formula; space group; system; method; remark; result
decomposition of adsorbed Zn(C₂H₅)₂ to adsorbed Zn(C₂H₅) and adsorbed C₂H₅ on the Co(0001) surface; -; -; harmonic transition-state theory on r2SCAN+rVV10//rev-vdW-DF2; "the same calculation in rev-vdW-DF2 missed its lab check on barriers; it probably has a faster way to split; no saddle, as the path falls straight to the products; a reactant or product has no intact minimum"; log10 of the backward rate constant in s⁻¹ (300 °C, per site at unit coverages) 5.3
wurtzite InN; P6₃mc; -; PBEsol (partly with r2SCAN force constants); the host's gap nearly or wholly closes in this functional; "highest phonon frequency 17.6 THz; direction-averaged slow transverse sound speed 2.62 km/s; direction-averaged fast transverse sound speed 2.79 km/s; direction-averaged longitudinal sound speed 5.54 km/s"
tmeda adsorbed on Ni(111); -; tmeda: tetramethylethylenediamine; rev-vdW-DF2; -; "shortest bond from adsorbate N to surface Ni 2.17 Å; longest C-N bond length within the adsorbate 1.50 Å; C-C bond length within the adsorbate 1.53 Å"
amorphous SiO₂ on (010) β-Ga₂O₃; -; "Ga atom (bonded to 4 O at 1.83 to 1.85 Å; 5.4 Å into the β-Ga2O3 from the interface) in a stack"; PBEsol ΔSCF on HSE06 geometries; "atoms' shifts narrowly missed their lab check; one small model of the interface"; "core-level Ga 2p binding-energy shift (relative to the mean line inside the β-Ga2O3) 0.04 eV; initial-state part of the Ga 2p shift (relative to the mean line inside the β-Ga2O3) 0.04 eV; final-state (screening) part of the Ga 2p shift (relative to the mean line inside the β-Ga2O3) 0.00 eV"
bare (0001)-oriented Ru; -; "band of the bend of NH bonded to N and two Ru (the lower in wavenumber of 2 such; one mode per cell) at the reacting site after the step N2H4 → NHNH2* + H* (N2H4 dissociates at a bond to H), in-plane cell area of 1.0 nm²"; PBEsol; "such values missed their lab check in r2SCAN+rVV10; the product may have lower forms"; harmonic wavenumber 687 cm-1
gaseous PbH2⁻; -; doublet, anion of: lead dihydride; ωB97X-D3(BJ); -; "Pb-H distance (center to ligand) 1.872 Å; H-Pb-H angle 91 degrees"
gas-phase EI fragmentation GeCl₃(OSiH₃) + e⁻ → [SiH₃O]⁺ (rearrangement ion) + GeCl₃ + 2e⁻; -; -; B2GP-PLYP-D3(BJ)//ωB97X-D3(BJ); not checked against measurements; thermochemical threshold energy at 0 K 10.55 eV
tetragonal perovskite TiBaO₃; -; Cu(Ba) center; HSE06; "the perfect host is probably unstable at 0 K; this method missed its lab check on levels"; "zero phonon line (electron capture at charge +1) 2.30 eV; relaxation energy (electron capture at charge +1) 1.18 eV; mean phonon energy (electron capture at charge +1) 74 meV; lower bound on the Huang Rhys factor (electron capture at charge +1) 15.9; classical barrier to nonradiative capture (electron capture at charge +1) 0.27 eV; emission peak if radiative (electron capture at charge +1) 1.12 eV"
reaction Ir(Me-amd)(CO)2* → Ir(CH3NC(CH3)NCH2)(CO)2* + H* on Ir(111); -; Me-amd: N,N'-dimethylacetamidinate; r2SCAN+rVV10//rev-vdW-DF2; this method puts whole depositions too far uphill; reaction energy (each species adsorbed separately) -0.49 eV
a-BN with sp² hybridization; -; one HF molecule, static geometry at the minimum-energy site of one simulation cell, centre 2.67 Å from the closest atom of the guest-free glass, closest contact H···N = 1.68 Å; r2SCAN+rVV10; "the glass is a bond-switching model; for the intact gas, which may also react with the glass"; "harmonic wavenumber of the guest with the glass held still (highest mode) 3060 cm-1; harmonic wavenumber of the guest with the glass held still (2nd highest mode) 870 cm-1; harmonic wavenumber of the guest with the glass held still (3rd highest mode) 850 cm-1; harmonic wavenumber of the guest with the glass held still (4th highest mode) 210 cm-1; harmonic wavenumber of the guest with the glass held still (5th highest mode) 140 cm-1; harmonic wavenumber of the guest with the glass held still (6th highest mode) 100 cm-1"
gas-phase reaction Bi(OEt)3 + NH3 → Bi(NH2)(OEt)2 + EtOH; -; -; PBE0-D3(BJ); not checked against measurements; "reaction enthalpy at 298 K 32.5 kJ/mol; reaction entropy at 298 K and 1 bar 27 J/(mol K)"
a Si dangling bond (backed by three O) near the interface of SiO2 on Si(001) (model 2); -; 2.6 Å into the amorphous SiO2 from interface 1, total charge 0, reaction: Si-H + NH3 → Si-NH2 + H2; RPBE; "one path at one site in one model; not checked against measurements"; "forward barrier 2.39 eV; reverse barrier 2.28 eV; reaction energy (final less initial state) 0.12 eV"
gaseous Fe(CO)3(SMe2)⁺; -; doublet, cation of: tricarbonyl(dimethyl sulfide)iron; ωB97X-D3(BJ); a ground state's spin is unsure; largest C-Fe-S angle 175 degrees
I-loss channel forming SiFBr⁻ in DEA to gaseous SiFBrI; -; -; r2SCAN-D4//ωB97X-D3(BJ); not checked against measurements; thermochemical threshold energy at 0 K 0.55 eV
gas-phase dissociative electron attachment e⁻ + SiH2(vinyl) → SiH(vinyl) + H⁻; -; -; r2SCAN-D4//ωB97X-D3(BJ); not checked against measurements; thermochemical threshold energy at 0 K 2.42 eV
dissociation of adsorbed CO into C and O adatoms on Rh(211) at an initial O coverage of 7.5 nm⁻²; -; in-plane cell area 1.07 nm²; rev-vdW-DF2; "not checked against measurements; the layer rearranges into a higher form than its reference, and a lower one may exist"; reaction energy (each species adsorbed separately) 1.40 eV